DFT results

With MACE-MPA-0 (machine-learned potential), we obtain for BaCaTi2O6 [I-42m] (remark: without LO-TO splitting) a highest optical phonon frequency at Γ of 760 cm-1.